DFT results

Formula & System & Method & Remark & E_HOMO (slab, before reaction, vs. vacuum) [eV] & Lowest unoccupied level of the slab relative to the vacuum level before reaction [eV] & E_HOMO − E_vac of the slab (after the step, any gaseous product desorbed) [eV] & Lowest unoccupied energy level of the slab relative to vacuum after the reaction step and removal of any gaseous product [eV] \\
\hline
amorphous SiO2 with 4.1 F per nm² & etch step (*O)SiF3 + FNO(g) → *ONO + SiF4(g) (FNO breaking the last Si-O back bond; once the site has reacted with 2 HF), at the Si that starts bonded to F at 1.56, F at 1.57, F at 1.57 and O at 1.60 Å, whose 1.60 Å bond breaks, 1.45 nm² cell & r²SCAN+rVV10 & one edge is a state of the slab's back; one patch of a glass that a learned potential made; one site of one small amorphous model; the surface is metastable, as it has a lower form & -8.70 & -2.14 & -7.67 & -4.20 \\